| crystal | symmetry | measured | functional | result |
|---|---|---|---|---|
| KCaBr3 | #62 | - | HSE06 | calculated smallest direct gap 5.98 eV |
| CrB-type ScSi | #63 | - | GGA-PBE | modulus of rigidity 70 GPa; elastic modulus (E) 172 GPa |
| VSiB | Cmcm | - | r²SCAN | calculated density 5.00 g/cc; decomposition energy (negative if stable) 24 meV atom⁻¹; E_coh 5.78 eV atom⁻¹; total DOS at the Fermi energy 0.20 per eV per atom |
| Cs2SbCl6 | #123 | - | r²SCAN | calculated density 3.43 g/cc; decomposition energy (negative if stable) -19 meV atom⁻¹; E_coh 2.92 eV atom⁻¹; total DOS at the Fermi energy 0.32 per eV per atom |
| Co2OsPd2 | P4/mmm | - | r²SCAN | calculated density 13.12 g/cc; E_coh 5.03 eV atom⁻¹; total DOS at the Fermi energy 0.911 per eV per atom |
| Fe2Os | #164 | - | r²SCAN | mean atomic volume 13 Å³ per atom |
| CsRu2Se3 | #63 | - | r2SCANh | calculated E_g 1.0 eV |
| Fe2O(PO4) | #91 | - | r2SCAN+U | largest altermagnetic band splitting 0.62 eV; average AM spin splitting 0.219 eV; altermagnetic (AM) stabilisation energy ΔE = min(E_non-AM) − min(E_AM) 26.0 meV per magnetic atom |
| LiCeNi | Pnma | - | r²SCAN | mean atomic volume 19 Å³ per atom |
| Tl2SnS3 | #62 | Tl2SnS3 (C2/m): band gap = 1.44 eV (indirect) | HSE06 | calculated E_g 1.6 eV |
| Na2TeI6 | P-31c | - | r2SCAN+rVV10 | mean atomic volume 38 Å³ per atom |
| Lu3NS3 | #161 | - | r²SCAN | mean atomic volume 19 Å³ per atom |
| Mn3GeN4 | #121 | - | r²SCAN | formation energy -0.4 eV atom⁻¹ |
| AuInO2 | P63/mmc | - | r²SCAN | formation energy -1.2 eV atom⁻¹ |
| TaNi | #123 | - | r²SCAN | net magnetization 0.0 μB per atom |
| Ba4CaZr3O11 | #38 | - | HSE06 | calculated smallest direct gap 4.49 eV |